[r2SCAN+rVV10] clean Cu(111), tricarbonyl(trimethylenemethane)ruthenium adsorbed on a full inhibitor layer of trichloro(propyl)silane (bound by Si(nPr)Cl3 → SiC3H7Cl2* + Cl*; 2.0 per nm²), 1.48 nm² of surface per supercell (remark: not checked against measurements): molecular adsorption energy, E(surface + molecule) − E(surface) − E(molecule) = -0.56 eV
[r2SCAN+rVV10] EtSH adsorbed on Ru(0001), with a quarter layer of O in hcp hollows (2×2), coverage 0.99 × 10¹⁴ cm⁻², molecular state: q_ads (Bader, net) = 0.15 e, work function change upon adsorption = -0.95 eV
[LAK on r2SCAN geometries] amorphous In-Zn mixed oxide with a molar In-to-Zn ratio of 1:2, O atom (bonded to 2 In and 2 Zn; 3.62 Å from the defect) at an O vacancy (charge 0; the missing O was bonded to 1 In and 3 Zn; nearest metals In at 1.3 Å, Zn at 1.7 Å, Zn at 2.4 Å, Zn at 2.6 Å and Zn at 3.5 Å) (remark: such values missed their lab check; a learned potential made the glass): nuclear quadrupole coupling constant C_Q of ¹⁷O = -2.03 MHz
[r2SCAN] low-density non-crystalline InGaZnO₄ (mass density 5.53 g/cm³), O atom (bonded to 1 In and 3 Zn; 2.30 Å from the defect) at an O vacancy (charge 0; the missing O was bonded to 1 In, 1 Ga and 2 Zn; nearest metals In at 1.9 Å, Zn at 2.0 Å, Zn at 2.2 Å, Ga at 2.3 Å and Zn at 3.6 Å) (remark: such values missed their lab check; a learned potential made the glass): nuclear quadrupole coupling constant C_Q of ¹⁷O = -0.98 MHz, quadrupole asymmetry parameter η = 0.42